At the HSE06 level, an O vacancy near the interface of SiO<sub>2</sub>-on-Si(001) (structure model 3) (d = 2.7 Å from interface 1 into a-SiO<sub>2</sub>, local coordination 2 × Si) (remark: one site in one model) shows a total spin moment in charge state +1 of 1 Bohr magnetons, a d<sub>min</sub>(Si–Si) across the vacancy, q = +1 of 4.76 Å and a maximum on-site spin moment from Hirshfeld partitioning, on Si, charge state +1 of 0.43 Bohr magnetons.

At the HSE06 level, S-decorated O vacancy near the interface of amorphous SiO<sub>2</sub> on amorphous InGaZnO<sub>4</sub> (interface model 2) (1.3 Å from interface 2 on the amorphous InGaZnO<sub>4</sub> side) (remark: one site in one model) shows a total spin moment in charge state +1 of 1 Bohr magnetons, a shortest interatomic distance from the S atom to a bonded neighbour, Zn, charge state +1 of 2.29 Å, an IAO partial charge on S (charge state +1) of -0.34 e and a maximum on-site spin moment from Hirshfeld partitioning, on S, charge state +1 of 0.40 Bohr magnetons.

At the HSE06 level, interstitial H near the interface of amorphous Al2O3 on amorphous InGaZnO4 (2.2 Å into the amorphous InGaZnO4 from interface 2, bonded to 1 O at charge +1, bonded to 1 In at charge -1) (remark: one site in one model) shows a total spin moment in charge state -1 of 0.00 Bohr magnetons, a shortest interatomic distance from the H atom to a bonded neighbour, In, charge state -1 of 1.786 Å and an IAO partial charge on H (charge state -1) of -0.22 e.